Simulation summary

Cs2TeAt6 (I4/mmm)
functional: hybrid DFT (HSE06)
average electron effective mass: 0.21 m0

Mg3AlN3 (P63/mmc)
functional: DFT (PBEsol)
lowest q = 0 optical phonon frequency ν_opt (minus sign if imaginary): 18.23 cm^-1

cadmium diiodide, freestanding sheet
functional: DFT (PBEsol)
hole effective mass (harmonic mean over directions): 0.697 m0

Ti15Cd6Bi2As (Fmmm)
functional: PET-MAD-S 1.6 (machine-learned potential)
remark: without LO-TO splitting
highest optical phonon frequency at Γ: 265 cm^-1